{"compound": "FO2Sb", "space_group": "I4/m, tetragonal", "method": "r2SCAN+rVV10", "theoretical band gap [eV]": 2.69}
{"compound": "K2RuS2", "space_group": "Immm, orthorhombic", "method": "r2SCAN+rVV10", "theoretical band gap [eV]": 0.29}
{"compound": "HNiO2", "space_group": "Cm, monoclinic", "method": "r2SCAN+U+rVV10", "theoretical band gap [eV]": 0.11, "experimental value": "HNiO2 (phase not stated): optical gap = 1.75 eV (approximate, n-type, charged electrode material, optical absorption)"}
{"compound": "BeMgN4Si2", "space_group": "Pmn21, orthorhombic", "method": "HSE06 hybrid DFT", "theoretical band gap [eV]": 5.90}
{"compound": "BaTe", "space_group": "P63/mmc", "method": "DFT (PBE)", "theoretical band gap [eV]": 1.72}
{"compound": "Cu3InI6", "space_group": "P31m", "method": "HSE06 hybrid DFT", "theoretical band gap [eV]": 0.06}
{"compound": "SrWO2N", "space_group": "Imma", "method": "DFT (PBE)", "theoretical band gap [eV]": 0.00}
{"compound": "MnCr2O6", "space_group": "P-1", "method": "r2SCAN+U", "theoretical band gap [eV]": 0.00}
{"compound": "B2GeO6Sr", "space_group": "R-3, rhombohedral", "method": "HSE06 hybrid DFT", "theoretical band gap [eV]": 6.50}
{"compound": "Ca2Cl5Ge2I", "space_group": "R-3m, rhombohedral", "method": "HSE06 hybrid DFT", "theoretical band gap [eV]": 0.51}
{"compound": "Br3Lu", "space_group": "R-3, rhombohedral", "method": "DD-r2SCANH with spin-orbit coupling", "theoretical band gap [eV]": 6.59}
{"compound": "Ag2MgGeS4", "space_group": "I-42m", "method": "DD-RSH-CAM with spin-orbit coupling", "theoretical band gap [eV]": 2.60}
{"compound": "CaTa2O6", "space_group": "Pmc21", "system": "start: r²SCAN", "method": "GW (G0W0 from r2SCAN)", "theoretical band gap [eV]": 4.90, "experimental value": "CaTa2O6 (phase not stated): band gap = 4.0 eV"}
{"compound": "BH4Li", "space_group": "I-4, tetragonal", "method": "HSE06 hybrid DFT", "theoretical band gap [eV]": 7.26}
{"compound": "TaBe4C3", "space_group": "R-3m", "method": "r2SCAN+rVV10", "theoretical band gap [eV]": 0.00}
{"compound": "Mg3N3Y", "space_group": "R-3m, rhombohedral", "method": "r2SCAN meta-GGA", "theoretical band gap [eV]": 1.71}
{"compound": "F3Mn", "space_group": "C2/c, monoclinic", "method": "r2SCAN+U", "theoretical band gap [eV]": 0.73}
{"compound": "Ba4Cu2MoO10Zn", "space_group": "Fmm2, orthorhombic", "method": "HSE06 hybrid DFT", "theoretical band gap [eV]": 0.00}
{"compound": "Y6Se9S2", "space_group": "Pm", "method": "HSE06 hybrid DFT", "theoretical band gap [eV]": 1.13}
{"compound": "H2SiB2O4", "space_group": "I-42d", "method": "DFT (PBE)", "theoretical band gap [eV]": 6.45}
{"compound": "ordered CsI0.2Br0.8", "space_group": "C2/m, monoclinic", "system": "start: r²SCAN", "method": "GW (G0W0 from r2SCAN)", "theoretical band gap [eV]": 6.91}
{"compound": "RhScSe6Y2", "space_group": "P21/c, monoclinic", "method": "HSE06 hybrid DFT", "theoretical band gap [eV]": 1.11}
{"compound": "Bi2ZnTiO6", "space_group": "Amm2", "method": "HSE06+D3", "theoretical band gap [eV]": 3.83}
{"compound": "AlNaP2", "space_group": "I-4m2, tetragonal", "method": "r2SCANh", "theoretical band gap [eV]": 0.10}